Computed values

| formula | system | method | result |
|---|---|---|---|
| the gas-phase ligand exchange SnH3(CH3) + BH3 → SnH4 + BH2CH3 | - | ωB97X-D3(BJ) | B-C distance (new bond, second product) 1.56 angstrom; MBO of the newly formed B–C bond in product 2 1.16; partial atomic charge of boron in the second product (Hirshfeld method) 0.18 e |
| the reactant complex of the gas-phase protolysis B(CH3)3 + CH3CH2OH → B(CH3)2(OCH2CH3) + CH4 | singlet | ωB97X-D3(BJ) | scissile B–C bond distance 1.61 angstrom; Mayer bond index of the B-C bond that the reaction cleaves 1.16; scissile H–O bond distance 0.97 angstrom; Mayer bond index of the H-O bond that the reaction cleaves 0.94; distance between the B and O atoms that become bonded in the reaction 1.82 angstrom; Mayer bond index of the B-O bond that the reaction creates 0.43 |